Computed values

Task: estimate the DD-PBE0 result for a substitutional fluorine impurity (F_O) in low-density (5.53 g cm⁻³) amorphous InGaZnO4 (parent site O, CN = 4: Zn (1.98 Å), In (2.15, 2.40, 2.40 Å)) (remark: a learned potential made the glass; not checked against measurements; one site in one model).
Answer: energy of the oxygen vacancy filling reaction with half a molecule of F2 (defect charge 0 unfilled and +1 filled, Fermi level at the conduction band minimum, negative if favoured) -3.72 eV and energy of the oxygen vacancy filling reaction with half a molecule of F2 (defect charge +2 unfilled and +1 filled, Fermi level at the conduction band minimum, negative if favoured) -4.55 eV

Q: What does r2SCAN + Landauer transport give for the Σ67 (776)[1-10] symmetric tilt grain boundary in bcc W (remark: this method missed its lab check; may not be converged)?
A: The RA is 1.46 fΩ m², the electron reflection coefficient R (mean) is 55.2 % and the ballistic Landauer conductance per unit area is 0.3783 ×10¹⁵ S/m².

Task: estimate the HSE06-D3(BJ)//r2SCAN+rVV10 result for the reaction O-Hf(NEt2)3* + H2O + H2O → O-Hf(NEt2)2(OH)* + HNEt2 + H2O (co-reactant's ligand exchange; following O-H* + Hf(NEt2)4 → O-Hf(NEt2)3* + HNEt2; the grafted Hf is bonded to one O and one OH of the surface) on hydroxylated α-cristobalite SiO2(101) with 4.9 single silanols per nm² (cell cross-section 1.63 nm² parallel to the surface) (remark: not checked against measurements; other bonds change too).
Answer: reaction energy after desorption of the gaseous product, relative to the separated reactants -1.26 eV, reaction energy excluding product desorption (separated reactants to adsorbed products) -1.97 eV and combined desorption energy of both gas-phase products 0.72 eV

Q: What does r²SCAN give for a substitutional Al dopant adjacent to F at an interstitial site in diamond cubic Si (Fd-3m) (most stable geometry for each charge state)?
A: The defect relaxation volume for q = 0 is 17.4 Å³, the biaxial strain coefficient of the formation energy, (001) plane, tensile strain positive, charge state q = 0 is -133 meV/%, the strain derivative of the defect formation energy for uniaxial stress along [110] (tensile strain positive), charge state 0, minimum over defect orientations is -95 meV/% and the strain sensitivity of the defect formation energy under [110] uniaxial tensile stress, signed maximum over orientations (q = 0) is -30 meV/%.

Task: estimate the HSE06 on r2SCAN+rVV10 geometries result for an isolated slab with 6 metal-atom layers built from bulk ferroelectric Pca21 HfO2 in the (001) orientation (polar axis along c, 1 H2O adsorbed on each surface and 1 H⁺ transferred from the positive to the negative surface per 26 Å² cell) (remark: not checked against measurements; sensitive to the arrangement of H; the k-mesh can miss a band edge).
Answer: EA (bulk band edge, positive polar face) 1.52 eV and electron affinity χ of the negatively poled surface, referenced to the bulk conduction band minimum 0.22 eV

Task: estimate the ωB97X-D3(BJ) result for the reactant complex of the gas-phase oxidative addition Ir(MeCp) + HCl → IrH(MeCp)Cl (in the S = 1 spin state).
Answer: entropy with respect to the infinitely separated reactants (298 K, 1 bar) -133.3 J/(mol K), q_Hirshfeld (first reactant fragment) -0.21 e and total spin population on the atoms of the first reactant 1.92

Task: estimate the r2SCAN + T-matrix and Boltzmann transport result for a B-for-C substitution in 4H-SiC (4H phase, carbon k position, q = -1, 1×10²⁶ defects/m³, no scattering by free electrons or holes) (remark: this method missed its lab check on dopants that give free carriers; the change in the bonds probably reaches beyond the atoms calculated).
Answer: mean rate of pure mass-difference scattering of phonons by defects at 2 THz 0.00013 ns⁻¹, mean rate of pure mass-difference scattering of phonons by defects at 3 THz 0.00065 ns⁻¹, mean rate of pure mass-difference scattering of phonons by defects at 4 THz 0.0021 ns⁻¹, mean rate of pure mass-difference scattering of phonons by defects at 6 THz 0.012 ns⁻¹, mean rate of pure mass-difference scattering of phonons by defects at 8 THz 0.047 ns⁻¹ and mean rate of pure mass-difference scattering of phonons by defects at 12 THz 0.080 ns⁻¹

Q: What does DD-r2SCAN give for a Rh-for-Al substitution in α-Al2O3 (R-3c) (most stable geometry for each charge state) (remark: not checked against measurements)?
A: The defect relaxation volume for q = 0 is 5.4 Å³, the biaxial strain coefficient of the formation energy, (001) plane, tensile strain positive, charge state q = 0 is -150 meV/% and the strain derivative of the defect formation energy under uniaxial tension along [100], charge state 0 is -53 meV/%.

Q: What does BEEF-vdW on rescaled rev-vdW-DF2 geometries give for the B_Ru defect 2.1 Å below the Ru(0001) surface (remark: the same calculation in rev-vdW-DF2 missed its lab check on pure metals)?
A: The B-on-Ru defect formation energy E_f (chemical potentials: gas-phase BH3 − 3/2 H2 for B, elemental solid for Ru) is 0.74 eV and the energy of the impurity at this site relative to the same kind of site 4.2 Å deep (negative means more stable here) is -0.38 eV.

Q: What does vdW-DF2 give for tBuNH2 adsorbed on bare Mo(110) (coverage 0.89 per nm², intact) (remark: the same calculation in r2SCAN+rVV10 missed its lab check)?
A: The adsorption energy (negative if bound) is -1.00 eV.

Task: estimate the transition-state theory with Eckart tunneling on r2SCAN-D4//ωB97X-D3(BJ) result for the gas-phase abstraction reaction of H atoms with SiH3I to give SiH3 and HI.
Answer: log₁₀ of the rate coefficient in cm³ molecule⁻¹ s⁻¹ at 100 °C in the high-pressure limit -9.8, log₁₀ of the rate coefficient in cm³ molecule⁻¹ s⁻¹ at 200 °C in the high-pressure limit -9.7, log₁₀ of the rate coefficient in cm³ molecule⁻¹ s⁻¹ at 300 °C in the high-pressure limit -9.7 and log₁₀ of the rate coefficient in cm³ molecule⁻¹ s⁻¹ at 400 °C in the high-pressure limit -9.6

Task: estimate the PBEsol result for Nd-doped wurtzite AlN with Nd on 8.33% of cation sites (relaxed lattice parameters and positions (zero stress), one Al44Nd4N48 SQS, no configurational averaging) (remark: the same calculation in r2SCAN+rVV10 missed its lab check).
Answer: ε∞ (E ⊥ c) 5.03 and electronic contribution-only relative permittivity ε∞,33, 3 ∥ c 5.20